DFT results

Crystal; Case; Method; Remark; Mean initial-state O 1s binding-energy shift (relative to the same atoms without the defect) [eV]
amorphous phase of InGaZnO4 (3 K/ps quench); "13 O atoms (those within 4 Å of the defect) at an O vacancy (charge +2; the missing O was bonded to 2 Ga and 2 Zn; nearest metals Ga at 2.1 Å, Zn at 2.2 Å, Zn at 2.3 Å, Ga at 2.3 Å and In at 3.4 Å)"; DFT (r2SCAN); "not checked against measurements; a learned potential made the glass; without the cell's charged background, about 0.2 eV higher per unit of positive charge"; 0.42